PET-MAD-S 1.6 (machine-learned potential) predicts that Y4Pb5Ge in C2/m (remark: without LO-TO splitting) has a top zone-centre optical mode of 171 cm-1. HSE06 gives Cu2CdZrTe4 in Aem2 (remark: without LO-TO splitting) a top zone-centre optical mode of 233 cm-1. PBEsol predicts that orthorhombic InAl2Sb3 in Imm2 (shear strain of +1.5% between the [010] and [100] directions) (remark: without LO-TO splitting) has a top zone-centre optical mode of 307 cm-1. PET-OMat-S (machine-learned potential) gives Ca2PdGa3Al4 in P-4m2 (remark: without LO-TO splitting) a top zone-centre optical mode of 322 cm-1.